DFT results

Q: What does DFT (LDA) give for rutile TiO2 (space group P42/mnm) (+1.2% biaxial strain in the (001) plane)?
A: The energy relative to the unstrained cell is 3.473 meV/atom and the mean in-plane stress, positive in tension is 4.651 GPa.

Q: What does MACE-MPA-0 (machine-learned potential) give for Zr$_4$C$_3$N (space group R$\bar{3}$m, No. 166) ((10$\bar{1}$0) plane strained biaxially by +1.6%)?
A: The energy relative to the unstrained cell is 11.33 meV/atom and the mean in-plane stress, positive in tension is 8.372 GPa.